Simulation summary

wurtzite AlN [No. 186], C-Ti pair (C_{N}–Ti_{Al}), charge -1, Cs symmetry, atom: the defect's C, with 3 Al and 1 Ti as neighbours / PBEsol at r²SCAN's lattice / ω_E (stiffest axis, all other atoms clamped): 758 1/cm